Computed values

formula & system & method & remark & activation barrier relative to the adsorbed reactant [eV] & apparent activation energy relative to the gas-phase reactant [eV] \\
\hline
the reaction Ru(tmm)(CO)3* → Ru(tmm)(CO)2* + CO* on Ru(0001) precovered with 1.9 tmm per nm² & 1.59 nm² cell, tmm: trimethylenemethane & optB88-vdW//rev-vdW-DF2 & the same calculation in rev-vdW-DF2 missed its lab check on clean surfaces' barriers & 0.09 & -2.94 \\